Calculated properties

When a substitutional Sb impurity at the Cd site in hawleyite (CdS) (in the growth that favours it most, with chemical potentials relative to the elements of 0 eV for Sb and -1.11 eV for Cd) is calculated with r²SCAN with HSE06 band edges (remark: an unsure finite-size correction; not checked against measurements), the formation energy with Fermi level at valence band top (charge +3) is -0.97 eV. We ran DD-r²SCAN on a pair made of a substitutional O impurity at the N site and a substitutional O impurity at the N site in w-AlN (in its lowest form at each charge) (remark: the pair may not be bound; not checked against measurements) and found that its relaxation volume (charge +2, Fermi level at the valence band top) is -1.2 Å³, its relaxation volume (charge +2, Fermi level at the conduction band bottom) is 12.8 Å³, its slope of the formation energy with tensile biaxial strain in the (001) plane (charge +2, Fermi level at the valence band top) is 213 meV/%, its slope of the formation energy with tensile strain under uniaxial stress along [100] (charge +2, Fermi level at the valence band top, minimum over orientations) is 72 meV/% and its slope of the formation energy with tensile strain under uniaxial stress along [100] (charge +2, Fermi level at the valence band top, maximum over orientations) is 78 meV/%. We ran LAK ΔSCF on r²SCAN geometries on a Zn atom (neighbours O at 1.90, 1.93, 1.94 and 2.03 Å; nearest metal Zn at 2.90 Å; 2.32 Å from the defect) at interstitial H (charge +1; as a hydroxyl; nearest metals Zn at 2.3 Å, Zn at 2.6 Å, In at 2.6 Å, In at 2.6 Å and Ga at 2.8 Å) in amorphous phase of In-Ga-Zn-O with 5:1:3 cation stoichiometry (remark: not checked against measurements; a learned potential made the glass; without the cell's charged background, about 0.2 eV higher per unit of positive charge) and found that its core-level Zn 2p binding-energy shift (relative to its element's mean in the defect-free film) is -0.19 eV. When the formation of the FCO⁺/F⁻ ion pair in electron collisions with free COF₂ molecules is calculated with PBE0-D3(BJ)//ωB97X-D3(BJ) (remark: not checked against measurements), the thermochemical threshold energy at 0 K is 11.40 eV. We ran LAK on r²SCAN geometries on an O atom (of a hydroxyl; neighbours In at 2.17 Å (which has 5 O), In at 2.19 Å (6 O); H at 0.991 Å; 0.99 Å from the defect) at interstitial H (charge +1; as a hydroxyl; nearest metals In at 2.4 Å, In at 2.7 Å, In at 2.8 Å, In at 2.9 Å and In at 3.3 Å) in amorphous In-Zn oxide (In:Zn = 2:1) (remark: such values missed their lab check; a learned potential made the glass; the sign means little, as η is near 1) and found that its quadrupole coupling C_Q of ¹⁷O is -5.51 MHz and its field-gradient asymmetry η is 0.85. We ran RPBE//rev-vdW-DF2 on TaCl₃(ads) on Al₃Ta(110) with Al termination (remark: the same calculation in rev-vdW-DF2 missed its lab check on binding energies; may be bound too weakly, as this method favours another spin) and found that its harmonic free energy of adsorption at 10 Pa (200 °C) is -1.47 eV, its harmonic free energy of adsorption at 10 Pa (300 °C) is -1.21 eV and its harmonic free energy of adsorption at 10 Pa (400 °C) is -0.96 eV. We ran r²SCAN+rVV10//rev-vdW-DF2 on C₆H₆* → cyclo[CCHCHCHCHCH]* + H* on the Rh(111) surface (remark: not checked against measurements; the slab's lower magnetic state isn't used) and found that its reaction energy (each species adsorbed separately) is 0.56 eV. When gaseous MoO2H (name: hydridodioxomolybdenum) is calculated with ωB97X-D3(BJ), the zero-point energy is 0.343 eV.